* Sc2IrAg in Fm-3m, No. 225: DFT (r2SCAN) near-Fermi-level density of states (DOS, window half-width ≈ 0.4 eV) 0.573 states/eV per atom
* Ba2GaAsP in Pmmn, No. 59, neutral Ga_As, supercell of 30 atoms: HSE12s near-Fermi-level density of states (DOS, window half-width ≈ 0.4 eV) 0.312 states/eV per atom
* SbTe5 in P2/m: DFT-PBEsol near-Fermi-level density of states (DOS, window half-width ≈ 0.4 eV) 0.477 states/eV per atom
* U4Ir4TlIn in P4/m, No. 83: DFT-PBEsol near-Fermi-level density of states (DOS, window half-width ≈ 0.4 eV) 2.201 states/eV per atom, degree of spin polarisation around EF 29.44 %, largest single-site spin moment (m_max) 0.584 Bohr magnetons, ΔE_mix vs. P4/mbm U2Ir2In and P4/mbm U2Ir2Tl -0.296 meV per atom
* Ta3W in R-3m, No. 166, neutral W_Ta, supercell of 32 atoms: HSE12 near-Fermi-level density of states (DOS, window half-width ≈ 0.4 eV) 0.781 states/eV per atom
* Zr5Sn3 in P63/mcm, Sb substituting for Sn, 1 in 12: DFT (r2SCAN) near-Fermi-level density of states (DOS, window half-width ≈ 0.4 eV) 0.603 states/eV per atom
* Pt2Cu3Al4 in P2/m, No. 10, neutral v_Cu (next to 5 Al, 2 Cu and 3 Pt), supercell of 36 atoms: hybrid DFT (HSE06) near-Fermi-level density of states (DOS, window half-width ≈ 0.4 eV) 0.299 states/eV per atom
* Ti3MoAlCo in Amm2, No. 38: DFT (r2SCAN) near-Fermi-level density of states (DOS, window half-width ≈ 0.4 eV) 0.682 states/eV per atom, degree of spin polarisation around EF 14.41 %, largest single-site spin moment (m_max) 1.573 Bohr magnetons, ΔE_mix vs. Cmmm Ti3MoAl2 and Cmmm Ti3MoCo2 38.49 meV per atom
* Sc4IrPt2Zn in R-3m, Zr substituting for Sc (8-fold site), 1 in 16: DFT (r2SCAN) near-Fermi-level density of states (DOS, window half-width ≈ 0.4 eV) 0.562 states/eV per atom
* Ni2AuGa in P4/mmm, neutral Au vacancy, 32-atom cell: HSE12 near-Fermi-level density of states (DOS, window half-width ≈ 0.4 eV) 0.275 states/eV per atom
* ScPd14Au in P4/mmm, No. 123, neutral v_Pd (site 3 of 5), supercell of 32 atoms: AM05 near-Fermi-level density of states (DOS, window half-width ≈ 0.4 eV) 1.369 states/eV per atom
* Hf2MoRu in P4/mmm, No. 123, neutral B_i, supercell of 32 atoms: DFT (r2SCAN) near-Fermi-level density of states (DOS, window half-width ≈ 0.4 eV) 0.715 states/eV per atom
* Ge5Si2C9 in Pm, No. 6: hybrid DFT (HSE06) near-Fermi-level density of states (DOS, window half-width ≈ 0.4 eV) 0.067 states/eV per atom
* V4GaGe in P4/mmm, No. 123, Si_Ge, 1-in-4 replacement: DFT (r2SCAN) near-Fermi-level density of states (DOS, window half-width ≈ 0.4 eV) 0.725 states/eV per atom
* Zr2Sn in P63/mmc: AM05 near-Fermi-level density of states (DOS, window half-width ≈ 0.4 eV) 0.680 states/eV per atom
* BaAu8Cu4 in C2/m, In substituting for Au (14-fold site), 1 in 16: DFT (r2SCAN) near-Fermi-level density of states (DOS, window half-width ≈ 0.4 eV) 0.275 states/eV per atom